DFT results

At the r²SCAN+rVV10 level, a neutral C atom on N's site in clean InN(0001)-2×2 with In adatoms (1.30 nm² cell) (remark: the polar slab has an unscreened field) shows a mean length of the C atom's bonds to the host (in the second atomic layer) of 2.17 Å and a mean length of the C atom's bonds to the host (in the sixth atomic layer) of 2.15 Å. According to r²SCAN+rVV10, a neutral C atom on Si's site in H-passivated Si(111) (1.15 nm² surface cell) has a mean length of the C atom's bonds to the host (in the top atomic layer) of 2.00 Å, a mean length of the C atom's bonds to the host (in the second atomic layer) of 1.98 Å, a mean length of the C atom's bonds to the host (in the third atomic layer) of 2.00 Å, a mean length of the C atom's bonds to the host (in the fourth atomic layer) of 2.02 Å and a mean length of the C atom's bonds to the host (in the eighth atomic layer) of 2.02 Å.